Calculated properties

crystal, space group, system, functional, remark, result, experimental value
1T-TiSe2, "P-3m1, No. 164", -, PBE+D3(BJ), -, lattice constant a 3.482 angstrom; lattice parameter c 5.862 angstrom, "a = 3.548, c = 5.998 Å (CdI2 type)"
trigonal Si3CGe2, "P3m1, No. 156", -, DFT-PBEsol, -, lattice constant a 3.645 angstrom; lattice parameter c 9.112 angstrom, -
ZnHgSTe, P3m1, "(11-20) surface, 6.5 Å film", HSE06+D3(BJ), -, EA 3.87 eV, -
orthorhombic ordered PtGe0.5Si0.5(100), "Pmn21, No. 31", 3.6 Å thick film, DFT (r2SCAN), -, workfunction 5.01 eV, -
rhombohedral TiCrC2(11-20), "R-3m, No. 166", 7.3 Å thick film, DFT-PBEsol, doubtful, workfunction 4.43 eV, -
monoclinic Ga6AlIn5As3Sb9, "Cm, No. 8", -, PET-OMat-S (machine-learned potential), -, "Voigt–Reuss–Hill shear modulus 24.04 GPa; Young's modulus (Voigt–Reuss–Hill average) 60.83 GPa; maximum phonon frequency at Γ (simulation cell) 298.0 1/cm; mixing energy relative to Ga2Al2AsSb3 and Ga2In2AsSb3 in the R3m structure -1.424 meV/atom; Poisson's ratio (Hill) 0.265; theoretical Vickers hardness (H_v, empirical model) 3.631 GPa", -
trigonal ordered Ga0.5Al0.5P(11-20), "P3m1, No. 156", 7.6 Å thick film, HSE06+D3(BJ), -, valence band maximum below the vacuum level 6.17 eV, -
rhombohedral Ba2N(10-11), "R-3m, No. 166", 10.1 Å thick film, r2SCAN+D3(BJ), -, density of electronic states g(E) within roughly 0.2 eV on either side of the Fermi level 0.462 states/eV per atom, -